Computed values

formula & symmetry & case & method & remark & surface energy [J/m²] \\
\hline
ordered Ba$_{0.75}$Sr$_{0.25}$ & C2/m, no. 12 & (100) surface, 6.1 Å thick film & vdW-DF & doubtful: it includes the strain energy of another functional's geometry & 0.49 \\
Mn$_{2}$Pt$_{5}$Zn & Pbam, no. 55 & (100) surface, 10.9 Å thick film & HSE06 & doubtful: it includes the strain energy of another functional's geometry & 2.02 \\
Li3PrSb2 & P-3m1 & (10-10) surface, 3.9 Å film & PBEsol+U+SOC & doubtful: it includes the strain energy of another functional's geometry & 0.96 \\
TiNi$_{2}$Si$_{3}$ & I4/mmm, no. 139 & (101) surface, 7.3 Å thick film & GGA-PBEsol & - & 2.04 \\